- polar Pca2₁ phase of HfO₂ with 3.12 cat.% Mg and 3.12 cat.% Mo, at zero stress, single quasirandom Hf₃₀MgMoO₆₄ supercell without domain walls, tensor axes: 1 long axis, 3 along P (P = 0 in fluorite): LDA (remark: not checked against measurements) stiffness coefficient C11 407 GPa, stiffness coefficient C22 404 GPa, stiffness coefficient C33 391 GPa, stiffness coefficient C23 135 GPa, stiffness coefficient C13 126 GPa, stiffness coefficient C12 161 GPa
- wurtzite ZnO with 25% Cd on the cation sublattice, (0001) film, equibiaxial strain 0%, one SQS realization (Zn₃₆Cd₁₂O₄₈), single polarization domain: r²SCAN (remark: not checked against measurements) stiffness coefficient C11 185 GPa, stiffness coefficient C12 121 GPa, stiffness coefficient C13 108 GPa, stiffness coefficient C33 184 GPa, stiffness coefficient C44 32 GPa
- polar orthorhombic (Pca21) ZrO2 with Zn on 6.25% of the cation sites and W on 6.25% of the cation sites, stress-free, one quasi-random Zr28Zn2W2O64 cell, single domain, axis 1 the long one and 3 along the polarization as counted from fluorite: r²SCAN (remark: not checked against measurements) stiffness coefficient C11 268 GPa, stiffness coefficient C22 350 GPa, stiffness coefficient C33 355 GPa, stiffness coefficient C23 113 GPa, stiffness coefficient C13 72 GPa, stiffness coefficient C12 97 GPa
- polar orthorhombic (Pca21) Hf₀.₅Zr₀.₅O₂ with C on 1.56% of the anion sites and compensating vacancies on 1.56% of the O sites, at zero stress, single quasirandom Hf₁₆Zr₁₆CO₆₂ supercell without domain walls, tensor axes: 1 long axis, 3 along P (P = 0 in fluorite): r²SCAN (remark: not checked against measurements) stiffness coefficient C11 355 GPa, stiffness coefficient C22 411 GPa, stiffness coefficient C33 411 GPa, stiffness coefficient C23 136 GPa, stiffness coefficient C13 109 GPa, stiffness coefficient C12 139 GPa
- wurtzite GaN alloyed with Mg and Ti at 16.7% and 16.7% of the cation sites, respectively, (0001) film, equibiaxial strain +2%, one SQS realization (Ga₃₂Mg₈Ti₈N₄₈), single polarization domain: r²SCAN (remark: not checked against measurements) stiffness coefficient C11 276 GPa, stiffness coefficient C12 107 GPa, stiffness coefficient C13 100 GPa, stiffness coefficient C33 246 GPa, stiffness coefficient C44 87 GPa
- polar Pca2₁ phase of ZrO₂ with 6.25 cat.% Y and 3.12 cat.% Mo, at zero stress, single quasirandom Zr₂₉Y₂MoO₆₄ supercell without domain walls, tensor axes: 1 long axis, 3 along P (P = 0 in fluorite): PBEsol (remark: not checked against measurements) stiffness coefficient C11 333 GPa, stiffness coefficient C22 357 GPa, stiffness coefficient C33 350 GPa, stiffness coefficient C23 119 GPa, stiffness coefficient C13 102 GPa, stiffness coefficient C12 130 GPa
- polar orthorhombic (Pca21) HfO2 with Na on 6.25% of the cation sites and compensating vacancies on 4.69% of the O sites, stress-free, one quasi-random Hf30Na2O61 cell, single domain, axis 1 the long one and 3 along the polarization as counted from fluorite: HSE06 (remark: not checked against measurements; the polar phase is strongly distorted) stiffness coefficient C11 280 GPa, stiffness coefficient C22 388 GPa, stiffness coefficient C33 399 GPa, stiffness coefficient C23 132 GPa, stiffness coefficient C13 92 GPa, stiffness coefficient C12 127 GPa
- polar orthorhombic (Pca21) HfO2 with Ba on 6.25% of the cation sites and compensating vacancies on 3.12% of the O sites, (001) film at -2% biaxial strain, one quasi-random Hf30Ba2O62 cell, single domain, axis 1 the long one and 3 along the polarization as counted from fluorite: r²SCAN (remark: not checked against measurements) stiffness coefficient C11 411 GPa, stiffness coefficient C22 346 GPa, stiffness coefficient C33 377 GPa, stiffness coefficient C23 130 GPa, stiffness coefficient C13 126 GPa, stiffness coefficient C12 168 GPa
- polar Pca2₁ phase of HfO₂ with 3.12 cat.% Ca and 3.12 cat.% W, at zero stress, single quasirandom Hf₃₀CaWO₆₄ supercell without domain walls, tensor axes: 1 long axis, 3 along P (P = 0 in fluorite): r²SCAN (remark: not checked against measurements) stiffness coefficient C11 345 GPa, stiffness coefficient C22 399 GPa, stiffness coefficient C33 391 GPa, stiffness coefficient C23 127 GPa, stiffness coefficient C13 98 GPa, stiffness coefficient C12 131 GPa
- wurtzite ZnO alloyed with Na and In at 25% and 25% of the cation sites, respectively, zero external stress, random alloy modelled by one Zn₂₄Na₁₂In₁₂O₄₈ SQS, no domain walls: r²SCAN+rVV10 (remark: not checked against measurements) stiffness coefficient C11 135 GPa, stiffness coefficient C12 94 GPa, stiffness coefficient C13 87 GPa, stiffness coefficient C33 88 GPa, stiffness coefficient C44 35 GPa
- polar Pca2₁ phase of Hf₀.₅Zr₀.₅O₂ with 3.12 cat.% La and 3.12 cat.% P, at zero stress, single quasirandom Hf₁₅Zr₁₅LaPO₆₄ supercell without domain walls, tensor axes: 1 long axis, 3 along P (P = 0 in fluorite): LDA (remark: not checked against measurements) stiffness coefficient C11 361 GPa, stiffness coefficient C22 363 GPa, stiffness coefficient C33 359 GPa, stiffness coefficient C23 140 GPa, stiffness coefficient C13 129 GPa, stiffness coefficient C12 149 GPa
- polar orthorhombic (Pca21) HfO2 with Ca on 3.12% of the cation sites, compensating vacancies on 1.56% of the O sites and uncompensated vacancies on 3.12% of the O sites, stress-free, one quasi-random Hf31CaO61 cell, single domain, axis 1 the long one and 3 along the polarization as counted from fluorite: r²SCAN+rVV10 (remark: not checked against measurements) stiffness coefficient C11 379 GPa, stiffness coefficient C22 384 GPa, stiffness coefficient C33 377 GPa, stiffness coefficient C23 129 GPa, stiffness coefficient C13 118 GPa, stiffness coefficient C12 151 GPa
- polar orthorhombic (Pca21) Hf0.5Zr0.5O2 with Ba on 6.25% of the cation sites and W on 6.25% of the cation sites, stress-free, one quasi-random Hf14Zr14Ba2W2O64 cell, single domain, axis 1 the long one and 3 along the polarization as counted from fluorite: PBEsol (remark: not checked against measurements) stiffness coefficient C11 274 GPa, stiffness coefficient C22 335 GPa, stiffness coefficient C33 328 GPa, stiffness coefficient C23 124 GPa, stiffness coefficient C13 93 GPa, stiffness coefficient C12 116 GPa
- wurtzite GaN with Sr on 25% of the cation sites and Si on 25% of the cation sites, stress-free, one quasi-random Ga24Sr12Si12N48 cell, single domain: LDA (remark: not checked against measurements) stiffness coefficient C11 219 GPa, stiffness coefficient C12 111 GPa, stiffness coefficient C13 86 GPa, stiffness coefficient C33 257 GPa, stiffness coefficient C44 66 GPa
- ZrO₂ (polar orthorhombic, Pca2_1) with Mg on 3.12% of cation sites and O-site vacancies of which 1.56% of O sites are compensating and 3.12% uncompensated, at zero stress, single quasirandom Zr₃₁MgO₆₁ supercell without domain walls, tensor axes: 1 long axis, 3 along P (P = 0 in fluorite): PBEsol (remark: not checked against measurements) stiffness coefficient C11 327 GPa, stiffness coefficient C22 354 GPa, stiffness coefficient C33 346 GPa, stiffness coefficient C23 121 GPa, stiffness coefficient C13 107 GPa, stiffness coefficient C12 133 GPa
- Y-doped polar orthorhombic HfO₂ (Pca2₁) with Y on 6.25% of cation sites, compensating vacancies on 1.56% of O sites, and the dopants filling adjacent cation planes normal to b in turn, zero stress, Hf₃₀Y₂O₆₃ supercell, single domain, axis 1 ∥ long axis, axis 3 ∥ P (fluorite reference): LDA (remark: not checked against measurements) stiffness coefficient C11 408 GPa, stiffness coefficient C22 396 GPa, stiffness coefficient C33 383 GPa, stiffness coefficient C23 132 GPa, stiffness coefficient C13 129 GPa, stiffness coefficient C12 164 GPa
- polar orthorhombic (Pca21) HfO₂ with Lu on 6.25% of the cation sites and compensating vacancies on 1.56% of the O sites, (001) film with ε_xx = ε_yy = +2% in the film plane, one quasirandom Hf₃₀Lu₂O₆₃ supercell, monodomain, index 1 for the long axis, index 3 for the polarization direction relative to fluorite: LDA (remark: not checked against measurements) stiffness coefficient C11 323 GPa, stiffness coefficient C22 379 GPa, stiffness coefficient C33 358 GPa, stiffness coefficient C23 119 GPa, stiffness coefficient C13 102 GPa, stiffness coefficient C12 111 GPa
- polar orthorhombic (Pca21) Hf0.5Zr0.5O2 with Ca on 6.25% of the cation sites and Ta on 12.5% of the cation sites, stress-free, one quasi-random Hf13Zr13Ta4Ca2O64 cell, single domain, axis 1 the long one and 3 along the polarization as counted from fluorite: r²SCAN+rVV10 (remark: not checked against measurements) stiffness coefficient C11 365 GPa, stiffness coefficient C22 381 GPa, stiffness coefficient C33 364 GPa, stiffness coefficient C23 125 GPa, stiffness coefficient C13 107 GPa, stiffness coefficient C12 142 GPa